Within r2SCANh, AsBi7Ga16S32 [I4, tetragonal] is found to have an energy of formation of -0.7 eV per atom.

Within DFT-r2SCAN, Bi2LaPb2 [R-3m, rhombohedral] is found to have an energy of formation of -0.4 eV per atom.

Ga2Li2Se3Te [C2, monoclinic] was studied in DFT-r2SCAN, where its energy of formation equals -1.0 eV per atom.

AsPdTl2 [R3m, rhombohedral] was studied in r2SCAN+rVV10, where its energy of formation equals -0.2 eV per atom.